Within DFT-HSE06, MoBaS3 [Pm-3m] is found to have an electronic density of states near the Fermi level (within about 0.2 eV) of 0.433 states/eV per atom. C4H5N3O2 [P1] (at 6 GPa) was studied in r2SCAN+D3(BJ) (remark: without LO-TO splitting), where its highest phonon wavenumber at q = 0 (without LO–TO splitting) equals 3282 1/cm. Ta2HfC [Cmmm] was studied in DFT (LDA), where its electronic density of states near the Fermi level (within about 0.2 eV) equals 0.503 states/eV per atom and its mean Fermi speed equals 3.871 10⁵ m/s. Within DFT-PBEsol, MnHf6AsP [P-6] (AFM, alternating (0001) planes) is found to have a cell volume per atom of 18 Å³/atom.